r²SCAN predicts that Si3Ge (P-4m2) with Tl on 6.25% of the Ge sites (7.5×10²⁰ cm⁻³) (ordered alloy, periodic array of neutral dopants, at the undoped r2SCAN lattice, no spin-orbit coupling) (remark: the same calculation in HSE06 missed its lab check) has an optical hole mass with E_F shifted rigidly in the undoped host bands to give the same hole count of 0.344 mₑ and an unscreened plasma energy E_p for an equal density of holes in the frozen band structure of the undoped crystal of 1.74 eV.
LAK on r2SCAN+rVV10 geometries predicts that 2H-WSe2 (P63/mmc) with V on 4.17% of the W sites (6.7×10²⁰ cm⁻³) (bulk layered crystal, periodic array of neutral dopants, at the undoped r2SCAN+rVV10 lattice, no spin-orbit coupling) (remark: the same calculation in HSE06 missed its lab check; the sampled k-points may miss some valleys) has a hole optical mass in the jellium-doped pure host at equal carrier density of 0.830 mₑ and an unscreened plasma energy of the pristine host with as many holes and a uniform compensating background charge of 1.06 eV.
TASK on r2SCAN geometries predicts that heavily magnesium-doped AlP (F-43m, 1.5×10²¹ dopant atoms/cm³ on 6.25% of the aluminum sites) (periodic dopants in charge state q = 0, undoped lattice parameters from r2SCAN, w/o SOC) (remark: the same calculation in HSE06 missed its lab check) has an optical hole mass with E_F shifted rigidly in the undoped host bands to give the same hole count of 0.653 mₑ and an unscreened plasma energy E_p for an equal density of holes in the frozen band structure of the undoped crystal of 1.79 eV.
r²SCAN predicts that cubic BN (F-43m) doped with C on 3.12% of the N sites (2.7×10²¹ cm⁻³) (without spin-orbit coupling, r2SCAN cell size and shape kept as before doping, periodically spaced neutral dopants, local point group -43m) (remark: the same calculation in HSE06 missed its lab check; another form is close in energy, and other methods may prefer it) has an optical hole mass with E_F shifted rigidly in the undoped host bands to give the same hole count of 0.725 mₑ and an unscreened plasma energy E_p for an equal density of holes in the frozen band structure of the undoped crystal of 2.25 eV.